Computed values

the interface of β-Al₁.₂₅In₀.₅Ga₀.₂₅O₃ with β-Ga₂O₃, coherently strained to (010)-oriented β-Al₀.₅In₀.₂₅Ga₁.₂₅O₃ was studied in a dielectric-dependent hybrid+SOC (remark: this method failed a lab check: barrier for holes), where its valence-band edge of β-Al₁.₂₅In₀.₅Ga₀.₂₅O₃ above that of β-Ga₂O₃ equals -0.134 eV. P6̄2m Pd₂Si(112̄1) deposited on P6̄m2 WC(112̄0) was studied in r²SCAN+rVV10, where its separation work equals 3.51 J/m², its minimum interfacial distance equals 1.88 Å and its work function difference (Pd₂Si minus WC) equals 0.24 eV. Within r²SCAN+rVV10, I4/mcm W5Si3(100) on Pna21 CdP2(010) is found to have a minimum interfacial distance of 2.44 Å and an interface dipole of 0.82 eV. I-42d CdSiAs2(101) on I-42d CdSnP2(101) was studied in r²SCAN+rVV10 (remark: not checked against measurements), where its valence-band edge of CdSiAs₂ above that of CdSnP₂ equals 0.16 eV and its conduction-band edge of CdSiAs₂ above that of CdSnP₂ equals 0.44 eV. Within r2SCAN, a PtGa₂ contact on diamond(110) is found to have an interface energy E_int of 4.09 J/m². 1L-PtSeTe/1L-HfSe₂ was studied in HSE06 with r²SCAN's spin-orbit shift (remark: unreliable, as it has next to no gap), where its calculated band gap of HfSe₂ equals 1.132 eV and its calculated band gap of PtSeTe equals 1.131 eV. Cmc2₁ Si₂N₂O(110) deposited on P6₃/mmc SrIn₂P₂(0001) was studied in r²SCAN+rVV10, where its separation work equals 1.57 J/m², its minimum interfacial distance equals 2.10 Å and its interface dipole equals 0.82 eV. Within r²SCAN with hybrid band edges, amorphous Al0.7Mg0.3O1.35 on GaN (remark: a learned potential made the glass) is found to have a valence-band edge of GaN above that of Al₀.₇Mg₀.₃O₁.₃₅ of 1.824 eV. Within r²SCAN with HSE06 band edges, a ZrGe contact on AlN(0001) (remark: this method failed its lab check) is found to have an n-SBH of 2.31 eV and a p-SBH of 3.30 eV. I4/mmm Pt2Si(100) on I-42m Cu2ZnGeS4(110) was studied in r²SCAN+rVV10 with HSE06 band edges (remark: this method failed a lab check: a barrier's change between two metals on one substrate), where its n-SBH equals 1.03 eV and its p-SBH equals 0.64 eV. Within r²SCAN+rVV10, I4̄ Zr₃Te(110) deposited on F4̄3m AlAs(110) is found to have a minimum interfacial distance of 2.70 Å and an interface dipole of -0.63 eV. Pm3̄m TbZn(100) deposited on C2/m Al₂O₃(100) was studied in r²SCAN+rVV10, where its minimum interfacial distance equals 2.45 Å and its interface dipole equals 0.66 eV. Fd3̄m LaRh₂(100)/P4₂/nmc Zn₃P₂(001) was studied in r²SCAN+rVV10 with HSE06 band edges (remark: this method failed a lab check: a barrier's change between two metals on one substrate), where its n-SBH equals 0.65 eV and its p-SBH equals 0.52 eV. Within HSE06+SOC, the interface of In₀.₆₈₇₅Ga₀.₃₁₂₅P with In₀.₈₇₅Ga₀.₁₂₅As, coherently strained to (001)-oriented InP is found to have a conduction-band edge of In₀.₈₇₅Ga₀.₁₂₅As above that of In₀.₆₈₇₅Ga₀.₃₁₂₅P of -0.537 eV, a valence-band edge of In₀.₆₈₇₅Ga₀.₃₁₂₅P above that of In₀.₈₇₅Ga₀.₁₂₅As of -0.423 eV, a calculated band gap of In₀.₆₈₇₅Ga₀.₃₁₂₅P of 1.329 eV and a calculated band gap of In₀.₈₇₅Ga₀.₁₂₅As of 0.369 eV. amorphous Ca0.6Ta0.4O1.6 on GaN was studied in r²SCAN with hybrid band edges (remark: a learned potential made the glass; this method failed a lab check: barrier for electrons), where its conduction-band edge of Ca₀.₆Ta₀.₄O₁.₆ above that of GaN equals 1.793 eV. RuAl(110) on O-ended PtCoO2(01−11) (delafossite structure) was studied in r²SCAN+rVV10 (remark: this method failed its lab check), where its ideal work of separation (W_sep) equals 3.03 J/m², its min(W_sep, 2γ_metal) equals 3.03 J/m² and its equilibrium wetting angle θeq equals 83 degrees. Within r²SCAN with HSE06 band edges, RhGa on AlGaSb2(001) (remark: this method failed its lab check) is found to have an n-SBH of 0.53 eV and a p-SBH of 0.31 eV. Within r²SCAN with HSE06 band edges, a ScAg contact on AlGaSb₂(001) (remark: this method failed its lab check) is found to have an n-SBH of 0.19 eV and a p-SBH of 0.66 eV. P2₁/m Nb₂Se₃(101̄) deposited on I4/mmm TiH₂(101) was studied in r²SCAN+rVV10, where its separation work equals 0.77 J/m², its minimum interfacial distance equals 2.31 Å and its work function difference (Nb₂Se₃ minus TiH₂) equals 0.70 eV. P3̄m1 CaO₂H₂(0001) deposited on I4/mmm Ca₂ZnN₂(001) was studied in r²SCAN+rVV10, where its separation work equals 1.33 J/m², its minimum interfacial distance equals 1.03 Å and its interface dipole equals -0.20 eV. manganese incorporated on aluminum, gallium or indium sites at the interface between In₀.₅Al₀.₅P and the In₀.₅Ga₀.₅P(001) substrate (1.55 x 10^14 cm^-2) was studied in r2SCAN, where its energy difference ΔE for Al-site substitution in the first In₀.₅Al₀.₅P atomic layer, measured from the main interface site equals 0.06 eV, its energy change on moving the impurity from the main interface site to the In site in the bulk of In₀.₅Al₀.₅P equals 0.23 eV and its energy change on moving the impurity from the main interface site to the Al site in the bulk of In₀.₅Al₀.₅P equals 0.10 eV. Within HSE06, Se_Si at the C49-TiSi₂(021)/Si(110) interface (1.19 x 10^14 cm^-2) (remark: another sort of site lies lower; the contact is strongly strained; an idealized interface; the same calculation in r2SCAN failed its lab check) is found to have an E_seg (from bulk Si) of -2.33 eV, an interface segregation energy relative to bulk C49-TiSi₂ of -1.52 eV and an impurity energy difference between bulk C49-TiSi₂ and bulk Si, E(C49-TiSi₂) − E(Si) of -0.81 eV. Within r²SCAN+rVV10, Cu(001) on Hf-ended HfB2(0001) (aluminium diboride structure) is found to have an ideal work of separation (W_sep) of 4.18 J/m², a min(W_sep, 2γ_metal) of 4.04 J/m², an equilibrium wetting angle θeq of 0 degrees and an equilibrium interface separation deq of 2.30 Å. Within r²SCAN+rVV10, P4₁2₁2 TeO₂(100) deposited on I4̄2m Zr₃GeO₈(001) is found to have a separation work of 0.67 J/m², a minimum interfacial distance of 2.25 Å and an interface dipole of -0.62 eV.